Cd4BeS5 (I-4) / r2SCANh / volume 23 Å³ per atom